Simulation summary

compound & symmetry & functional & remark & ΔE$_{mix}$ vs. I41/amd LaMoO$_{4}$ and I41/amd YMoO$_{4}$ [meV atom⁻¹] \\
\hline
LaYMo$_{2}$O$_{8}$ & I$\bar{4}$m2, No. 119 & AM05 & doubtful: it includes the strain energy of another functional's geometry & 13.48 \\